Computed values

formula & space group & functional & electronic permittivity \\
\hline
Li3BO3 & P21/c & HSE06+D3 & 2.51 \\